## Ir₃Mo (space group P6₃/mmc)
optB86b-vdW results
E_form: -0.35 eV atom⁻¹

## osmium disilicide (space group Fm3̄m)
AM05 results
density of states within about 0.2 eV of the Fermi energy: 0.644 states/eV per atom
⟨v_F⟩: 6.476 10⁵ m/s

## AuK₃Rb₂O₂Te (space group Pmm2)
DFT-r2SCAN results
remark: doubtful
m_e*: 1.00 m0

## Cu₃Ir (space group Pmmm)
AM05 results
transverse sound velocity v_t of the polycrystalline aggregate: 2.221 km/s
θ_D^el: 323.5 K